Calculated properties

Crystal, Case, Method, Remark, Mean polar displacement of Ti along a [Å], Mean polar displacement of Ti along b [Å], Mean polar displacement of Ti along c [Å]
"Sr/Ta co-substituted rutile TiO2 (1 Sr and 2 Ta per 16 f.u., each replacing one Ti)", "lowest-energy config. found, stress = 0, SG P1, ideal rutile axes, a ≤ b", GGA-PBEsol, not checked against measurements; the rutile cell can't hold a distortion that may lower it; undoped rutile TiO2 comes out much too soft; includes local shifts around the defects, 0.059, 0.038, 0.070
TiO2 rutile with mixed substitutional and interstitial Zn doping (1 Ti-site Zn and 1 Zn_i per 8 f.u.), "lowest-energy config. found, stress = 0, SG P1, ideal rutile axes, a ≤ b", GGA-PBEsol, not checked against measurements; functionals give different forms of the rutile cell; functionals disagree on whether it's polar; undoped rutile TiO2 comes out much too soft; includes local shifts around the defects, 0.059, 0.062, 0.017
Ruddlesden-Popper Ba4Ti3O10, "(001) film at -2% biaxial strain, space group Fmm2, the ideal Ruddlesden-Popper cell's axes a ≤ b", GGA-PBEsol, not checked against measurements; functionals disagree on whether it's polar, 0.012, 0.012, 0.000
"Sc/V co-substituted rutile TiO2 (1 Sc and 1 V per 16 f.u., each replacing one Ti)", "space group Cm, lowest-energy configuration sampled, fully relaxed at zero pressure, a ≤ b in the parent rutile frame", GGA-PBEsol, not checked against measurements; undoped rutile TiO2 comes out much too soft; includes local shifts around the defects, 0.003, 0.003, 0.026